When an O atom (bonded to 1 In, 1 Ga and 2 Zn; to 1 Ga and 2 Zn without the defect; 3.55 Å from the defect) at interstitial H (charge -1; as a hydroxyl; nearest metals Zn at 2.5 Å, Ga at 2.5 Å, Zn at 2.5 Å, Ga at 2.7 Å and Zn at 3.0 Å) in a-In–Ga–Zn–O with cation ratio In:Ga:Zn = 1:3:6 is calculated with HSE06 on r²SCAN geometries (remark: such values missed their lab check; a learned potential made the glass; metals trap two of the electrons, and in HSE06 such forms are almost never as stable as charge +1; includes a lasting rearrangement of the glass), the quadrupole coupling C_Q of ¹⁷O is -2.49 MHz.
When an O atom (bonded to 2 Ga and 1 Zn; 3.28 Å from the defect) at an O vacancy holding one H (charge -1; as H on metal; the missing O was bonded to 3 Ga; nearest metals Ga at 1.8 Å, Ga at 1.8 Å, Ga at 1.9 Å, Zn at 3.6 Å and Ga at 3.6 Å) in amorphous Ga-Zn oxide (Ga:Zn = 5:1) is calculated with HSE06 on r²SCAN geometries (remark: such values missed their lab check; a learned potential made the glass; metals trap two of the electrons), the quadrupole coupling C_Q of ¹⁷O is 4.38 MHz.
When an O atom (bonded to 4 In; 3.23 Å from the defect) at interstitial H (charge -1; as H on metal; nearest metals In at 1.7 Å, Ga at 2.4 Å, Ga at 2.9 Å, In at 2.9 Å and In at 3.2 Å) in amorphous In-Ga-Zn oxide (In:Ga:Zn = 3:1:1) is calculated with LAK on r²SCAN geometries (remark: such values missed their lab check; a learned potential made the glass; usually not the lowest form at this charge; the sign means little, as η is near 1), the quadrupole coupling C_Q of ¹⁷O is 1.61 MHz.
When an O atom (bonded to 3 In at 2.05 to 2.10 Å) in a-InGaO (In:Ga = 2:1) (quenched structure 6, no defects) is calculated with r2SCAN (remark: such values missed their lab check; a learned potential made the glass), the quadrupole coupling C_Q of ¹⁷O is 4.31 MHz and the field-gradient asymmetry η is 0.64.
When an O atom (bonded to 2 In and 3 Zn; to 1 In and 3 Zn without the defect; 3.85 Å from the defect) at interstitial H (charge +1; as a hydroxyl; nearest metals Zn at 2.5 Å, Zn at 2.5 Å, Zn at 2.5 Å, Zn at 2.6 Å and Zn at 2.8 Å) in amorphous In-Ga-Zn oxide (In:Ga:Zn = 5:1:6) is calculated with r2SCAN (remark: such values missed their lab check; a learned potential made the glass; includes a lasting rearrangement of the glass), the quadrupole coupling C_Q of ¹⁷O is -2.14 MHz and the field-gradient asymmetry η is 0.52.
When an O atom (bonded to 1 In and 2 Ga; 2.58 Å from the defect) at interstitial H (charge -1; as H on metal; nearest metals Ga at 1.7 Å, Ga at 2.0 Å, In at 3.1 Å, In at 3.1 Å and In at 3.3 Å) in a-InGaO (In:Ga = 1:1) is calculated with HSE06 on r²SCAN geometries (remark: such values missed their lab check; a learned potential made the glass; usually not the lowest form at this charge), the quadrupole coupling C_Q of ¹⁷O is 5.46 MHz.
We ran LAK on r²SCAN geometries on an O atom (bonded to 2 In and 1 Ga; 2.48 Å from the defect) at interstitial H (charge -1; as a hydroxyl; nearest metals Ga at 2.4 Å, Ga at 2.5 Å, Zn at 2.5 Å, In at 2.7 Å and In at 2.7 Å) in amorphous In-Ga-Zn oxide (In:Ga:Zn = 3:2:1) (remark: such values missed their lab check; a learned potential made the glass; it may ionize in a larger cell; metals trap two of the electrons, and in HSE06 such forms are almost never as stable as charge +1) and found that its quadrupole coupling C_Q of ¹⁷O is 4.11 MHz.
When an O atom (bonded to 3 In; 3.10 Å from the defect) at an O vacancy (charge 0; the missing O was bonded to 3 In and 1 Zn; nearest metals In at 1.6 Å, In at 2.1 Å, In at 2.4 Å, Zn at 2.7 Å and In at 3.7 Å) in a-InZnO (In:Zn = 2:1) is calculated with r2SCAN (remark: such values missed their lab check; a learned potential made the glass; it may ionize in a larger cell), the quadrupole coupling C_Q of ¹⁷O is 3.82 MHz and the field-gradient asymmetry η is 0.34.
When an O atom (bonded to 3 Ga; 2.79 Å from the defect) at an O vacancy (charge 0; the missing O was bonded to 3 Ga; nearest metals Ga at 1.7 Å, Ga at 2.2 Å, Ga at 2.2 Å, Ga at 3.4 Å and Ga at 3.5 Å) in a-InGaO (In:Ga = 1:5) is calculated with r2SCAN (remark: such values missed their lab check; a learned potential made the glass; includes a lasting rearrangement of the glass), the quadrupole coupling C_Q of ¹⁷O is 4.65 MHz and the field-gradient asymmetry η is 0.60.
When an O atom (bonded to 1 In and 2 Ga at 1.84 to 2.18 Å) in amorphous In-Ga-Zn oxide (In:Ga:Zn = 1:3:2) (defect-free, quenched sample 8) is calculated with HSE06 on r²SCAN geometries (remark: such values missed their lab check; a learned potential made the glass), the quadrupole coupling C_Q of ¹⁷O is 4.89 MHz.
We ran r2SCAN on an O atom (bonded to 1 Ga and 2 Zn; 3.90 Å from the defect) at interstitial H (charge +1; as a hydroxyl; nearest metals Ga at 2.4 Å, Ga at 2.4 Å, Zn at 2.5 Å, Zn at 2.6 Å and Zn at 2.9 Å) in a-GaZnO (Ga:Zn = 1:1) (remark: such values missed their lab check; a learned potential made the glass; the sign means little, as η is near 1) and found that its quadrupole coupling C_Q of ¹⁷O is 4.50 MHz and its field-gradient asymmetry η is 0.94.
When an O atom (bonded to 2 In and 1 Ga; 2.83 Å from the defect) at interstitial H (charge -1; as H on metal; nearest metals Ga at 1.6 Å, Ga at 2.0 Å, Ga at 2.9 Å, Ga at 3.0 Å and In at 3.1 Å) in a-InGaO (In:Ga = 1:2) is calculated with r2SCAN (remark: such values missed their lab check; a learned potential made the glass; usually not the lowest form at this charge), the quadrupole coupling C_Q of ¹⁷O is 5.28 MHz and the field-gradient asymmetry η is 0.27.
We ran HSE06 on r²SCAN geometries on an O atom (bonded to 2 Ga and 2 Zn; 3.54 Å from the defect) at interstitial H (charge +1; as a hydroxyl; nearest metals Zn at 2.3 Å, Ga at 2.5 Å, In at 2.6 Å, In at 3.4 Å and In at 3.4 Å) in a-In–Ga–Zn–O with cation ratio In:Ga:Zn = 4:1:1 (remark: such values missed their lab check; a learned potential made the glass; includes a lasting rearrangement of the glass) and found that its quadrupole coupling C_Q of ¹⁷O is -4.09 MHz.
We ran r2SCAN on an O atom (bonded to 2 Ga and 1 Zn; to 1 Ga and 2 Zn without the defect; 2.79 Å from the defect) at interstitial H (charge -1; as H on metal; nearest metals Ga at 1.5 Å, Ga at 2.6 Å, Zn at 2.9 Å, Zn at 3.0 Å and Ga at 3.1 Å) in amorphous Ga-Zn oxide (Ga:Zn = 1:2) (remark: such values missed their lab check; a learned potential made the glass; usually not the lowest form at this charge; includes a lasting rearrangement of the glass) and found that its quadrupole coupling C_Q of ¹⁷O is 4.94 MHz and its field-gradient asymmetry η is 0.30.
When an O atom (neighbours Ga at 1.83 Å (which has 4 O), Ga at 1.84 Å (4 O), Zn at 1.94 Å (4 O); 2.24 Å from the defect) at an O vacancy holding one H (charge +1; as H on metal; the missing O was bonded to 2 Ga and 1 Zn; nearest metals Ga at 1.6 Å, Zn at 2.4 Å, Ga at 2.4 Å, Ga at 3.1 Å and Ga at 3.1 Å) in a-GaZnO (Ga:Zn = 2:1) is calculated with HSE06 on r²SCAN geometries (remark: such values missed their lab check; a learned potential made the glass), the quadrupole coupling C_Q of ¹⁷O is 5.99 MHz and the field-gradient asymmetry η is 0.47.
When an O atom (bonded to 3 Ga; 2.55 Å from the defect) at interstitial H (charge -1; as H on metal; nearest metals Zn at 1.6 Å, Ga at 1.8 Å, Ga at 2.4 Å, Ga at 2.8 Å and Ga at 2.9 Å) in a-In–Ga–Zn–O with cation ratio In:Ga:Zn = 1:4:1 is calculated with r2SCAN (remark: such values missed their lab check; a learned potential made the glass; usually not the lowest form at this charge; includes a lasting rearrangement of the glass), the quadrupole coupling C_Q of ¹⁷O is 6.43 MHz and the field-gradient asymmetry η is 0.30.
When an O atom (bonded to 1 Ga and 2 Zn at 1.79 to 1.95 Å) in amorphous Ga-Zn oxide (Ga:Zn = 1:5) (defect-free, quenched sample 7) is calculated with r2SCAN (remark: such values missed their lab check; a learned potential made the glass; the sign means little, as η is near 1), the quadrupole coupling C_Q of ¹⁷O is -3.75 MHz and the field-gradient asymmetry η is 0.90.
We ran LAK on r²SCAN geometries on an O atom (bonded to 1 In and 3 Zn; 3.13 Å from the defect) at an O vacancy (charge 0; the missing O was bonded to 4 In; nearest metals In at 1.4 Å, In at 2.0 Å, In at 2.4 Å, In at 2.5 Å and Zn at 3.3 Å) in a-InZnO (In:Zn = 1:1) (remark: such values missed their lab check; a learned potential made the glass) and found that its quadrupole coupling C_Q of ¹⁷O is -1.43 MHz.
We ran LAK on r²SCAN geometries on an O atom (bonded to 1 In and 2 Ga; 3.77 Å from the defect) at an O vacancy holding two H (charge 0; as two H on metals; the missing O was bonded to 2 Ga and 1 Zn; nearest metals Zn at 1.7 Å, Ga at 1.9 Å, Ga at 2.1 Å, Ga at 3.1 Å and Zn at 3.3 Å) in a-In–Ga–Zn–O with cation ratio In:Ga:Zn = 1:2:1 (remark: such values missed their lab check; a learned potential made the glass) and found that its quadrupole coupling C_Q of ¹⁷O is 4.78 MHz.
We ran LAK on r²SCAN geometries on an O atom (bonded to 3 Ga; 3.01 Å from the defect) at an O vacancy holding one H (charge +1; as H on metal; the missing O was bonded to 3 Ga; nearest metals Ga at 1.7 Å, Ga at 1.9 Å, Ga at 2.8 Å, Ga at 2.9 Å and Ga at 3.2 Å) in Ga2O3 in the amorphous state (remark: such values missed their lab check; a learned potential made the glass) and found that its quadrupole coupling C_Q of ¹⁷O is 5.30 MHz.
When an O atom (bonded to 2 In and 2 Ga; to 1 In and 2 Ga without the defect; 3.77 Å from the defect) at an O vacancy holding two H (charge 0; as two H on metals; the missing O was bonded to 2 In and 2 Zn; nearest metals In at 2.1 Å, Zn at 2.3 Å, In at 2.4 Å, Zn at 2.6 Å and Zn at 3.7 Å) in a-In–Ga–Zn–O with cation ratio In:Ga:Zn = 5:1:3 is calculated with LAK on r²SCAN geometries (remark: such values missed their lab check; a learned potential made the glass), the quadrupole coupling C_Q of ¹⁷O is 3.83 MHz.
When an O atom (bonded to 1 In, 1 Ga and 1 Zn; 3.23 Å from the defect) at two interstitial H from a split H2 (charge 0; as one H on metal and a hydroxyl; the metals nearest to either H are Zn at 1.6 Å, Ga at 2.4 Å, Zn at 2.5 Å, Ga at 2.6 Å and Zn at 2.7 Å) in low-density non-crystalline InGaZnO4 (mass density 5.53 g/cm³) is calculated with HSE06 on r²SCAN geometries (remark: such values missed their lab check; a learned potential made the glass), the quadrupole coupling C_Q of ¹⁷O is 6.11 MHz.
We ran LAK on r²SCAN geometries on an O atom (bonded to 4 In; 3.03 Å from the defect) at an O vacancy (charge +2; the missing O was bonded to 4 In; nearest metals In at 2.4 Å, In at 2.4 Å, In at 2.5 Å, In at 2.6 Å and Zn at 3.7 Å) in amorphous In-Zn oxide (In:Zn = 5:1) (remark: such values missed their lab check; a learned potential made the glass) and found that its quadrupole coupling C_Q of ¹⁷O is 3.03 MHz.
When an O atom (bonded to 1 In and 2 Ga; 3.79 Å from the defect) at interstitial H (charge +1; as a hydroxyl; nearest metals Ga at 2.3 Å, Ga at 2.5 Å, Ga at 2.5 Å, Ga at 2.9 Å and Zn at 3.0 Å) in a-In–Ga–Zn–O with cation ratio In:Ga:Zn = 2:3:1 is calculated with r2SCAN (remark: such values missed their lab check; a learned potential made the glass; includes a lasting rearrangement of the glass), the quadrupole coupling C_Q of ¹⁷O is 4.85 MHz and the field-gradient asymmetry η is 0.31.